When the point defect V_N^{×} (site 3 of 4) in Ti2NbN3 [P-1, no. 2] (supercell of 24 atoms) is calculated with DFT (r2SCAN), the density of states within about 0.4 eV of the Fermi energy is 0.412 states/eV per atom.

When the (11-20) facet of ordered Ga0.25Al0.75Sb [R3m, no. 160] (4.4 Å thick layer) is calculated with DFT-PBE, the surface formation energy is 0.42 J m⁻².